Simulation summary

## Pd/1H-WSe₂ monolayer with one upper-face Se monovacancy (one Pd atom, no substrate)
rev-vdW-DF2 on r2SCAN+rVV10 geometries results
remark: the same calculation in r2SCAN+rVV10 missed its lab check
Eb at the lowest-energy site, relative to the free atom (positive = bound): 4.28 eV
relative energy of the permeation transition state (reference: isolated atom): 0.82 eV
energy at the global minimum site vs. adatom on the pristine sheet: -2.32 eV
energy at the through-sheet saddle point with respect to an adatom on the defect-free sheet: 2.78 eV